Computed values

Task: estimate the r2SCAN result for a Ga atom (bonded to 4 O; 3.84 Å from the defect) at an O vacancy (charge +2; the missing O was bonded to 2 In, 1 Ga and 1 Zn; nearest metals Ga at 2.1 Å, In at 2.4 Å, Zn at 2.6 Å, In at 2.8 Å and Zn at 3.2 Å) in a-InGaZnO4 (remark: not checked against measurements; a learned potential made the glass; includes a lasting rearrangement of the glass; without the cell's charged background, about 0.2 eV higher per unit of positive charge; with the core hole its sign may differ).
Answer: Ga 1s binding energy shift in the initial-state approximation, relative to the Ga mean in the pristine film 0.19 eV and initial-state Ga 1s core-level binding energy shift relative to the same atom in the defect-free structure 0.25 eV